Computed values

Compound & Case & Method & Remark & Result \\
\hline
H_i defect in amorphous In-Si-Zn oxide, cation ratio In:Si:Zn = 3:1:2 & 145-atom sample no. 5 & r2SCAN + transition-state theory & a learned potential made the glass; the activation energy is too high, to judge by measurements on In-Ga-Zn oxides & log10 of the defect's diffusivity in cm²/s (at 100 °C, Fermi level at the conduction band minimum, with trapping at charge -1) -17.0; log10 of the defect's diffusivity in cm²/s (at 200 °C, Fermi level at the conduction band minimum, with trapping at charge -1) -13.7; log10 of the defect's diffusivity in cm²/s (at 300 °C, Fermi level at the conduction band minimum, with trapping at charge -1) -11.5; log10 of the defect's diffusivity in cm²/s (at 400 °C, Fermi level at the conduction band minimum, with trapping at charge -1) -10.1 \\
interstitial H in amorphous In-Si-O with an In/Si atomic ratio of 5/1 & 155-atom sample no. 1 & DD-PBE0 + transition-state theory with r2SCAN prefactors & a learned potential made the glass; the activation energy is too high, to judge by measurements on In-Ga-Zn oxides & log10 of the defect's diffusivity in cm²/s (charge +1, at 100 °C) -16.7; log10 of the defect's diffusivity in cm²/s (charge +1, at 200 °C) -13.6; log10 of the defect's diffusivity in cm²/s (charge +1, at 300 °C) -11.6; log10 of the defect's diffusivity in cm²/s (charge +1, at 400 °C) -10.1 \\
V_O defect in amorphous In-Ga oxide, In/Ga = 3/1 & 180-atom sample no. 6 & DD-PBE0 + transition-state theory with r2SCAN prefactors & a learned potential made the glass; not checked against measurements; corrected for the glass's own relaxation & log10 of the defect's diffusivity in cm²/s (charge +2, at 100 °C) -17.6 \\
interstitial H in amorphous Ga-Zn oxide (Ga:Zn = 1:2) & 156-atom sample no. 6 & HSE06 (relaxed in HSE06) + transition-state theory with r2SCAN prefactors & a learned potential made the glass; the activation energy is too high, to judge by measurements & log10 of the defect's diffusivity in cm²/s (charge +1, at 100 °C) -15.2; log10 of the defect's diffusivity in cm²/s (charge +1, at 200 °C) -12.3; log10 of the defect's diffusivity in cm²/s (charge +1, at 300 °C) -10.4; log10 of the defect's diffusivity in cm²/s (charge +1, at 400 °C) -9.1 \\
interstitial H in amorphous In-Ga-Zn oxide (In:Ga:Zn = 2:1:3) & mean over samples & HISS + transition-state theory with r2SCAN prefactors & a learned potential made the glass; the activation energy is too high, to judge by measurements & log10 of the defect's diffusivity in cm²/s (at 100 °C, Fermi level at the conduction band minimum, with trapping at charge -1) -19.8; log10 of the defect's diffusivity in cm²/s (at 200 °C, Fermi level at the conduction band minimum, with trapping at charge -1) -15.8 \\
H_i defect in amorphous In-Ga-Zn oxide, cation ratio In:Ga:Zn = 10:1:1 & 177-atom sample no. 5 & HSE06 + transition-state theory with r2SCAN prefactors & a learned potential made the glass; the activation energy is too high, to judge by measurements & log10 of the defect's diffusivity in cm²/s (charge +1, at 100 °C) -18.5; log10 of the defect's diffusivity in cm²/s (charge +1, at 200 °C) -14.8; log10 of the defect's diffusivity in cm²/s (charge +1, at 300 °C) -12.4; log10 of the defect's diffusivity in cm²/s (charge +1, at 400 °C) -10.7 \\
H_i defect in amorphous In-W-Zn oxide, cation ratio In:W:Zn = 3:1:2 & 155-atom sample no. 3 & r2SCAN + transition-state theory & a learned potential made the glass; the activation energy is too high, to judge by measurements on In-Ga-Zn oxides & log10 of the defect's diffusivity in cm²/s (at 100 °C, Fermi level at the conduction band minimum, with trapping at charge -1) -18.1; log10 of the defect's diffusivity in cm²/s (at 200 °C, Fermi level at the conduction band minimum, with trapping at charge -1) -14.6; log10 of the defect's diffusivity in cm²/s (at 300 °C, Fermi level at the conduction band minimum, with trapping at charge -1) -12.4; log10 of the defect's diffusivity in cm²/s (at 400 °C, Fermi level at the conduction band minimum, with trapping at charge -1) -10.8 \\
interstitial H in amorphous In-Ga-O with an In/Ga atomic ratio of 1/1 & mean over samples & DD-PBE0 + transition-state theory with r2SCAN prefactors & a learned potential made the glass; the activation energy is too high, to judge by measurements & log10 of the defect's diffusivity in cm²/s (at 100 °C, Fermi level at the conduction band minimum, with trapping at charge -1) -20.3; log10 of the defect's diffusivity in cm²/s (at 200 °C, Fermi level at the conduction band minimum, with trapping at charge -1) -16.2 \\